Task: estimate the DFT-r2SCAN result for tetragonal BaAg(CN)₃ (space group P4/nmm, no. 129).
Answer: heat of formation -0.14 eV per atom

Task: estimate the DFT-r2SCAN result for cubic ZrNbAl₄ (space group F-43m, no. 216).
Answer: heat of formation -0.47 eV per atom